[HSE06-D3(BJ)//r2SCAN+rVV10] amorphous Al2O3 with 7.2 OH per nm², WF6 adsorbed on a full inhibitor layer of aniline (bound by aniline + OH* → C6H6N* + H2O; 4.5 per nm²), less one molecule per cell,, 1.11 nm² cell (remark: not checked against measurements; one patch of a glass that a learned potential made; the slab has a lower form): adsorption energy for molecular (undissociated) adsorption, negative if favourable = -0.74 eV
[r2SCAN+rVV10] bare (110) face of molybdenum, Si(NCO)4 adsorbed, lateral cell area: 1.12 nm²: adsorption energy for molecular (undissociated) adsorption, negative if favourable = -5.17 eV